DFT results

Calculations on anatase TiO2 with 1 Mg for Ti and 2 Ta for Ti in 8 formula units (lowest arrangement found, stress-free, space group Cm) with r2SCAN+rVV10 (remark: not checked against measurements) yield an average Ta–ligand bond length of 1.970 angstrom, a shortest bond distance involving tantalum of 1.916 angstrom, an effective number of neighbours coordinating tantalum of 5.9, a greatest distance of any Ta atom from its ideal site of 0.06 angstrom, an average Ti–ligand bond length of 1.948 angstrom and a shortest bond distance involving titanium of 1.862 angstrom.